Simulation summary

O vacancy with added H and OH near the interface of GeO2 on Ge(001), within non-crystalline GeO2, 0.4 Å from interface no. 1
functional: HSE06
remark: one site in one model; one charge is only metastable; a lower structure may be missing; this method missed its lab check
ε(+2/+1) − E_VBM, Ge: 0.95 eV
ε(+2/0) − E_VBM, Ge: -0.08 eV
ε(+1/0) − E_VBM, Ge: -1.11 eV